Computed values

formula  case  functional  remark  coverage in equilibrium with 10 Pa of NH3 at 200 °C [per nm²]  coverage in equilibrium with 10 Pa of NH3 at 300 °C [per nm²]  coverage in equilibrium with 10 Pa of NH3 at 400 °C [per nm²]
an adlayer of NH3 on Ir(100)  1.19 nm² cell  harmonic free energies on rev-vdW-DF2  rough, and ignores reactions  0.8  0.8  0.0
NH3 adlayer on the Al/Ru-terminated RuAl(110) surface  A = 1.01 nm²  harmonic free energies on rev-vdW-DF2  not checked against measurements; rough, and ignores reactions  0.0  0.0  0.0